Simulation summary

- Ag_i point defect near the interface of a-HfO₂ on a-InGaZn₄O₇, 3.7 Å into amorphous InGaZn₄O₇ from interface 2, bonded to 4 O at charge +5 and to 3 O + 3 Zn at charge +1: TASK (remark: one site in one model; shallow levels aren't counted; includes a wider rearrangement of the stack; the defect moves or rebonds away from this site; its depth differs with its charge) equilibrium charge state for E_F = E_VBM of a-InGaZn₄O₇ 4 e, stable charge q with the Fermi energy at the amorphous InGaZn₄O₇ conduction-band edge 1 e
- interstitial O near the interface of amorphous Al2O3 on amorphous InGaZn4O7, 6.4 Å into the amorphous InGaZn4O7 from interface 2, bonded to 3 In at charge 0, bonded to 3 In at charge -2: TASK (remark: one site in one model; shallow levels aren't counted; includes a wider rearrangement of the stack; the defect moves or rebonds away from this site; its depth differs with its charge) equilibrium charge state for E_F = E_VBM of a-InGaZn₄O₇ 0.00 e, stable charge q with the Fermi energy at the amorphous InGaZn₄O₇ conduction-band edge -2 e